Cu2LiSn (space group P63/mmc, #194), compare: mixture by PBEsol against the same mixture relaxed again -> formation energy with respect to competing phases (PBEsol) 2 meV/atom